First-principles data

AgCu2PSe4(100) surface in I-42m, film thickness 5.7 Å / LDA / E_vac − E_CBM 3.9 eV